Computed values

| Formula | Space group | System | Method | Remark | Result |
|---|---|---|---|---|---|
| baddeleyite-type hafnium dioxide | - | lead at the hafnium position, net spin 1 μB at charge -1 and 0 μB at charge -2 | r²SCAN | one charge is never the lowest (negative U); the host also self-traps holes; such energies were too low in their lab check | photon energy of vertical emission on hole capture at charge -2, if radiative 1.46 eV; optical ionization energy (vertical) for hole detrapping from charge -1 3.33 eV |
| O interstitial in low-density amorphous InGaZnO<sub>4</sub> (5.24 g/cm³) | - | at a site where it rests at charge 0 as a peroxide ion, with O bonded to In at 2.18 Å, In at 2.21 Å, and O bonded to Ga at 1.96 Å, In at 2.22 Å | r²SCAN | a learned potential made the glass; not checked against measurements, and a related check on crystals missed; one site in one model | (0/2-) transition level above the valence band 0.18 eV |
| α-AlF<sub>3</sub>(01-12) with an added AlF<sub>3</sub> monomer | - | reaction Al* + F* + Sn(acac)2(g) → Al(acac)* + SnF(acac)(g) at the added Al atom (originally bonded to 5 F), 1.92 nm² cell | ωB97M-V//r²SCAN+rVV10 | not checked against measurements; a state may be metastable | reaction energy of the ligand uptake step -1.08 eV |
| polar orthorhombic (Pca21) Hf0.75Zr0.25O2 with uncompensated vacancies on 4.69% of the O sites | - | stress-free, one quasi-random Hf24Zr8O61 cell, uniform polarization reversal through the tetragonal structure | r²SCAN+rVV10 | not checked against measurements | ferroelectric switching barrier 66.2 meV per formula unit; energy difference between the reversed and initial states at fixed dopant positions 5.1 meV per formula unit; switched charge density along c divided by two (P<sub>s</sub>) 55.1 μC/cm2 |
| pristine α-Al<sub>2</sub>O<sub>3</sub>(0001) | - | surface Al atom (bonded to 3 O, and to Cl of the adsorbate; 0.4 Å above the adsorbate-free surface's top heavy atom; one of 3 alike) beside intact adsorbed TiCl4, coverage 0.73 per nm² | PBEsol ΔSCF on r²SCAN+rVV10 geometries | its lab check passed, but had no case like this; partly dissociated, with a bond stretched by over 18%; its calibration, in a metal, may not carry over | Al 2p3/2 XPS peak position on a binding-energy scale zeroed at the adsorbate-free surface's vacuum level and calibrated with one measured line 78.89 eV |
| α-quartz SiO2 | P3221 | Sn on Si's site next to a vacancy of O, net spin 0 μB at charge +2 and 1 μB at charge +1 | r²SCAN | it has rearranged away from the named sites; one charge is never the lowest (negative U); an unsure charge correction; such values missed their lab check | reorganization energy in charge state +2, from the optimized geometry of charge state +1 1.76 eV; reorganization energy in charge state +1, from the optimized geometry of charge state +2 2.94 eV |
| Cl substituting for one Al atom in the top layer of Al/Co-terminated CoAl(110) | - | Cl relaxes off the site | RPBE on rescaled rev-vdW-DF2 geometries | the same calculation in rev-vdW-DF2 missed its lab check on pure metals | substitution energy of Cl for Al (Cl referenced to gas-phase HCl minus ½ H<sub>2</sub>, Al to solid Al) 1.60 eV; segregation energy ΔE<sub>seg</sub> referenced to a like site 4.1 Å beneath the surface (negative values favour this site) -4.30 eV |
| ZrSiO4 | I41/amd | vacancy of Si, charge -3, spin 1/2, about Cs symmetry, nucleus: Zr with 8 O at 1.91 to 2.37 Å, 4.52 Å from the atom with the most spin | PBEsol on HSE06 geometries | this charge is never the stable one; the sign means little, as η is near 1 | ⁹¹Zr nuclear quadrupole coupling constant (NQCC) -43.5 MHz |